Formula & Case & Functional & Remark & Electric quadrupole coupling constant C_Q of the O-17 nucleus [MHz] \\
\hline
low-density a-InGaZnO$_{4}$ model with ρ = 5.24 g·cm⁻³ & O atom (bonded to 2 In and 2 Zn; 2.82 Å from the defect) at an O vacancy (charge 0; the missing O was bonded to 1 Ga and 3 Zn; nearest metals Ga at 1.6 Å, Zn at 1.7 Å, Zn at 2.5 Å, Zn at 2.6 Å and Zn at 3.7 Å) & HSE06 on r2SCAN geometries & such values missed their lab check; a learned potential made the glass & 3.69 \\